Calculated properties

Within r2SCAN, tetragonal Al₃Ga₅N₈ (I4̄m2) is found to have a calculated VBM–CBM gap of 3.06 eV.

The (100) face of monoclinic TiGeSi (C2/c) (10.6 Å film) was studied in PBEsol, where its calculated VBM–CBM gap equals 0.00 eV.

The (101̄0) face of α-gallium fluoride (5.7 Å film) was studied in HSE06@PBE, where its calculated VBM–CBM gap equals 6.01 eV. In experiments on bulk GaF3 (R-3c), the band gap is 9.8 eV.

Within HSE06@PBE, tetragonal LiSrAl₂InP₄ (P4̄2m) is found to have a calculated VBM–CBM gap of 1.66 eV.